Crystal & Case & Method & H off-site displacement Δr [Å] \\
\hline
alpha-Al2O3 & H dopant on an O site (H(O)), charge -2, 1 unpaired electron, H relaxed off the site, like an interstitial beside a vacancy & DFT-r2SCAN & 1.25 \\